{"formula": "hexagonal alumina (Al2O3)", "sg": "P63/mmc", "xc": "DFT (PBEsol)", "ΔE_f [eV per atom]": -3.00, "lab value": "Al2O3 (corundum, R-3c): formation enthalpy = -1675.7 kJ/mol (single crystal, 298.15 K, combustion calorimetry)"}
{"formula": "Sc2SiGeO7", "sg": "Imma", "xc": "r2SCAN meta-GGA", "remark": "doubtful", "electron effective mass [m_e]": 2.80}
{"formula": "rhombohedral hafnium ditelluride (HfTe2)", "sg": "R-3m", "case": "two-dimensional (2D) nanosheet, 2L", "xc": "DFT-LDA", "remark": "doubtful", "work function [eV]": 5.00}
{"formula": "rhombohedral TaLaBa2O6", "sg": "R-3", "xc": "r2SCAN0", "calculated largest spacing between adjacent energy levels near the Fermi level [eV]": 6.252, "calculated HOMO-LUMO gap [eV]": 6.252}